Calculated properties

Cl-terminated α-cristobalite SiO2(101) (4.9 Cl/nm²), reaction Cl* + aniline → NHPh* + HCl, A = 1.63 nm² per cell
functional: ωB97M-V//r2SCAN+rVV10
remark: not checked against measurements
reaction energy (from the separated reactants to the adsorbed products): -0.27 eV
reaction energy (from the separated reactants to the separated products): 0.02 eV
desorption energy of the gaseous product: 0.30 eV

InGaZnO4 with an amorphous structure, In atom (bonded to 5 O; 3.05 Å from the defect) at interstitial H (charge -1; as H on metal; nearest metals Zn at 1.7 Å, In at 1.9 Å, Zn at 2.4 Å, In at 3.1 Å and Ga at 3.5 Å)
functional: LAK on r2SCAN geometries
remark: such values missed their lab check, which had only other elements; a learned potential made the glass; usually not the lowest form at this charge
quadrupole coupling C_Q of ¹¹⁵In: -331 MHz